Computed values

Q: What does PBEsol on r²SCAN geometries give for La on Hf's site (2.7 Å into the monoclinic HfO2(010) from the electrode's outer plane; nearest its centre are La at 0.0 Å, O at 2.2 Å and O at 2.4 Å) in a stack of W(110)/monoclinic HfO2(010)/W(110) with an excess of 5.6 O atoms nm⁻² (remark: atoms' shifts narrowly missed their lab check; one small model of the interface; includes a wider rearrangement of the stack; atoms move off their sites)?
A: The defect-induced initial-state W 4f binding-energy shift for one atom 3.2 Å from the defect center (lower-valued of 2 site types at that distance) is -0.26 eV, the initial-state W 4f BE shift due to the defect for the atom with the higher of 2 distinct values 3.2 Å from its center is 0.00 eV, the initial-state contribution to the defect-induced O 1s binding-energy shift of an atom 3.2 Å from the defect's center is 0.82 eV, the initial-state contribution to the defect-induced O 1s binding-energy shift of an atom 3.3 Å from the defect's center is -0.09 eV, the initial-state contribution to the defect-induced Hf 4f binding-energy shift of an atom 3.4 Å from the defect's center is -0.44 eV and the initial-state contribution to the defect-induced W 4f binding-energy shift of an atom 3.5 Å from the defect's center is -0.19 eV.